- reaction CH* → C* + H* on Mo/N-terminated β-Mo2N(001): rev-vdW-DF2 (remark: not checked against measurements) reaction energy with each species adsorbed separately -0.25 eV